{"compound": "a-InGaZnO4 (cooling rate 270 K/ps)", "system": "Ga atom (bonded to 4 O at 1.80 to 1.95 Å), quenched, defect-free, sample ID 4", "method": "LAK on r²SCAN geometries", "remark": "such values missed their lab check; a learned potential made the glass", "quadrupole interaction constant C_Q of the ⁷¹Ga nucleus [MHz]": 26.8}